Simulation summary

HSE06 hybrid DFT gives a defect pair of an aluminum atom occupying a gallium lattice site and a missing gallium atom in wurtzite gallium mononitride in P6_3mc, no. 186 (charge -1, spin 1, about C1 symmetry, nucleus: Ga with 4 N at 1.93 to 1.98 Å, 1.93 Å from the atom with the most spin) (remark: the isotropic part lacks core polarization) an isotropic ⁶⁹Ga hyperfine coupling a of -47.8 MHz and an axial ⁶⁹Ga hyperfine coupling b (A∥ = a + 2b) of 0.40 MHz.